Formula	Space group	System	experiment	Method	Theoretical direct gap E_g,dir [eV]
ordered Si0.5Ge0.5	No. 69	under biaxial strain of -1.5% in the (001) plane, other dimensions fixed	-	LMBJ	0.775
wurtzite MgSe	-	[1-100] axis strained uniaxially by +2.25%	unstrained MgSe (zinc blende, F-43m): band gap 4.05 eV (300 K)	ωB97X	7.927